At the r²SCAN level, Pb2BiNbO6 (space group C2/m) shows a ⟨d⟩ from the Pb site to its 5 NNs of 2.565 Å.
At the r²SCAN level, NaPb2Fe2N3 (space group C2/c) shows a ⟨d⟩ from the Pb site to its 5 NNs of 2.719 Å.